{"compound": "Y₂W₂O₇", "space_group": "C2/m", "method": "r2SCAN+U", "lowest optical phonon frequency [cm^-1]": 78}
{"compound": "Bi₂TiO₅", "space_group": "Cmc2₁", "method": "r2SCAN+rVV10", "lowest optical phonon frequency [cm^-1]": 60, "wavenumber of the highest vibrational mode at the Brillouin zone center with TO–LO splitting [cm^-1]": 861}
{"compound": "monoclinic Gd₂MoO₆", "method": "r2SCAN+U", "lowest optical phonon frequency [cm^-1]": 74}
{"compound": "V3MoO6", "space_group": "R3", "method": "r2SCAN+U+rVV10", "lowest optical phonon frequency [cm^-1]": 207}
{"compound": "YInSe₃", "space_group": "Pnma", "method": "r2SCAN+rVV10", "lowest optical phonon frequency [cm^-1]": 46, "wavenumber of the highest vibrational mode at the Brillouin zone center with TO–LO splitting [cm^-1]": 222}
{"compound": "Mg₂VO₃", "space_group": "Immm", "method": "r2SCAN+U", "lowest optical phonon frequency [cm^-1]": 271}
{"compound": "VO", "space_group": "Pmmn", "method": "r2SCAN+U", "lowest optical phonon frequency [cm^-1]": 197}
{"compound": "FeZrSbO₆", "space_group": "P2₁/c", "method": "r2SCAN meta-GGA", "lowest optical phonon frequency [cm^-1]": 64}
{"compound": "AgV₂O₆", "space_group": "P-1", "method": "r2SCAN meta-GGA", "lowest optical phonon frequency [cm^-1]": 116}
{"compound": "Gd3FeO6", "space_group": "Cmc21", "method": "r2SCAN+rVV10", "lowest optical phonon frequency [cm^-1]": 75}
{"compound": "TiV₂O₄", "space_group": "Fd-3m", "method": "r2SCAN+U", "lowest optical phonon frequency [cm^-1]": 182}
{"compound": "MgCr2O4", "space_group": "Fd-3m", "method": "r2SCAN+U", "lowest optical phonon frequency [cm^-1]": 209}
{"compound": "Ba2VO4", "space_group": "P21/c", "method": "r2SCAN+U", "lowest optical phonon frequency [cm^-1]": 55}
{"compound": "MnWO₄", "space_group": "P2/c", "method": "r2SCAN+U", "lowest optical phonon frequency [cm^-1]": 90}
{"compound": "LiGdMo₂O₈", "space_group": "P2/c", "method": "r2SCAN+U", "lowest optical phonon frequency [cm^-1]": 18}
{"compound": "Ca3FeGe2O8", "space_group": "Pmc21", "method": "r2SCAN+U", "lowest optical phonon frequency [cm^-1]": 51}